When the reaction Si-N + NH3 → Si-NH2 + H-N of one molecule with one Si-N bond in a-SiCN:H (39 at.% H, Si36N22C28H54) (at one 1.77 Å bond picked for a low transition state, with the attacked Si bonded to 3 N and 1 C, and the leaving N to 3 Si at angles of 118° and 122° to the bond, in the product) is calculated with r2SCAN+rVV10 (remark: the glass is a bond-switching model), the Si(attacked)–N(leaving) distance is 3.50 angstrom, the Si···N separation of the attacked centre and the guest molecule's N is 1.69 angstrom, the distance between the attacking molecule's nitrogen and the transferring hydrogen is 2.55 angstrom and the distance between the leaving N and the transferred H is 1.02 angstrom. We ran r2SCAN+rVV10 on the reaction Si-N + HF → Si-F + H-N of one molecule with one Si-N bond in a-SiCN:H (21 at.% H, Si46N32C26H28) (at one 1.79 Å bond picked for a low product, with the attacked Si bonded to 1 H and 3 N, and the leaving N to 3 Si at angles of 89° and 120° to the bond, with the molecule beside it, before it reacts) (remark: the glass is a bond-switching model) and found that its Si(attacked)–N(leaving) distance is 1.79 angstrom, its Si···F separation of the attacked centre and the guest molecule's F is 3.63 angstrom, its distance between the attacking molecule's fluorine and the transferring hydrogen is 0.97 angstrom and its distance between the leaving N and the transferred H is 4.13 angstrom.